First-principles data

At the PET-OMat-S+D3(BJ) (machine-learned potential) level, Th<sub>2</sub>S<sub>2</sub>SeH<sub>2</sub> (R-3m, No. 166) shows an elastic modulus C<sub>44</sub> of 15.01 GPa and a VRH Poisson's ratio of 0.257.
At the r2SCAN+SOC level, LaCo<sub>5</sub>P<sub>3</sub> (Cmcm, No. 63) shows a near-Fermi-level density of states (DOS, window half-width ≈ 0.4 eV) of 0.660 states/eV per atom.
According to HSE06, the Y<sub>2</sub>SSeH<sub>2</sub> (11-20) surface (P-3m1, No. 164) (5.6 Å slab) has an ionization potential (IP) of 5.37 eV.
According to r2SCAN, substitutional selenium on the sulfur site (site 2 of 10) in AgZn<sub>3</sub>InS<sub>5</sub> (P1, No. 1) (site fraction 1/20) has a substitution energy E<sub>sub</sub> of 0.31 eV.